Calculated properties

compound, space group, case, theory, remark, result
SrLa3Zn2, P4/mmm, "copper atom occupying a zinc lattice site (Cu_{Zn}), 1 of 8 replaced", PET-OMat-S (machine-learned potential), -, energy of substitution 0.48 eV
Mg4Pt2Ga3, C2/m, -, MACE-MPA-0 (machine-learned potential), -, atomic volume 18.2 Å3/atom
Mg2Cd2S3Te, R3m, "(11-20) surface plane, 10.5 Å thin film", DFT (PBEsol), -, electron affinity χ 4.06 eV
Ir2AuTe4, Fd-3m, "neutral tellurium vacancy (V_{Te}), supercell size: 56 atoms", r2SCAN meta-GGA, -, density of electronic states g(E) within roughly 0.4 eV on either side of the Fermi level 0.357 states/eV per atom
Sr3La3Si4, C2, -, r2SCAN meta-GGA, -, lattice parameter along the a axis 11.25 Å; b-axis lattice constant 11.45 Å; lattice parameter c 4.604 Å
YScN2, R-3m, "(10-10) surface plane, 3.8 Å thin film", HSE12, doubtful: it includes the strain energy of another functional's geometry, E_surf 2.02 J m⁻²
YGaGe, P3m1, "(11-20) surface plane, 8.2 Å thin film", HISS, doubtful: it includes the strain energy of another functional's geometry, E_surf 0.96 J m⁻²
Ca6Pd2Ge, P-62m, "(10-10) surface plane, 20.1 Å thin film", r2SCAN meta-GGA, -, density of electronic states g(E) within roughly 0.2 eV on either side of the Fermi level 0.684 states/eV per atom
Ba2Pt6GeAs, R-3m, "lead atom occupying an arsenic lattice site (Pb_{As}), 1 of 4 replaced", r2SCAN-L, -, density of electronic states g(E) within roughly 0.4 eV on either side of the Fermi level 0.382 states/eV per atom
Ga3AlN2P2, Amm2, -, HSE06 hybrid DFT, -, calculated largest spacing between adjacent energy levels near the Fermi level 0.377 eV; calculated electronic gap between occupied and empty levels 0.377 eV
CsAuSe3, C2/c, "(100) surface plane, 9.1 Å thin film", r2SCAN+rVV10, -, electron affinity χ 3.56 eV
In5Sn2, C2/m, "neutral In vacancy (site 1 of 3), 28-atom cell", optB88-vdW, -, density of electronic states g(E) within roughly 0.4 eV on either side of the Fermi level 0.474 states/eV per atom
WSi, P4/nmm, "Ge substituting for Si, 1 in 16", OFR2, -, density of electronic states g(E) within roughly 0.4 eV on either side of the Fermi level 0.284 states/eV per atom
Au5Ag, P4/mmm, "Pt substituting for Ag, 1 in 4", optPBE-vdW, -, energy of substitution 0.13 eV
YInI6, -, 2D form, r2SCAN+D3(BJ), -, valence band maximum below the vacuum level 6.85 eV
BaCaGa, P4/nmm, -, MACE-MPA-0 (machine-learned potential), -, lowest q = 0 optical phonon frequency ν_opt (minus sign if imaginary) 49.42 cm-1